bare Si(100)-p(2×2) surface with asymmetric dimers, one impact of a neutral 75 eV Ar atom, incident along the normal, on a line that passes 1.79 Å from Si at the top and 0.84 Å from Si 1.4 Å below the top, slab at 0 K, depths below the host's highest atom, negative above it by r2SCAN molecular dynamics (remark: one trajectory, not a mean) → instantaneous projectile kinetic energy (t = 0.7 fs) 74.99 eV, instantaneous projectile kinetic energy (t = 4.1 fs) 74.89 eV, instantaneous projectile kinetic energy (t = 7.5 fs) 74.42 eV, instantaneous projectile kinetic energy (t = 11 fs) 72.98 eV, instantaneous projectile kinetic energy (t = 14.4 fs) 69.67 eV, instantaneous projectile kinetic energy (t = 18 fs) 63.74 eV